Computed values

hexagonal IrAl₂(101̄0) surface (space group #189), 12.3 Å slab / PBEsol / surface energy per unit area 2.03 J/m2
tetragonal Hf₂RuRh(110) surface (space group #123), 6.8 Å slab / LDA (remark: doubtful: it includes the strain energy of another functional's geometry) / surface energy per unit area 2.19 J/m2
niobium hemicarbide, (010)-cut slab, thickness ≈ 8 Å / rev-vdW-DF2 / work function φ 3.63 eV
monoclinic Pt₂Ni₃B₂ (space group #12) / HSE06 / electronic density of states near the Fermi level (within about 0.4 eV) 0.327 states/eV per atom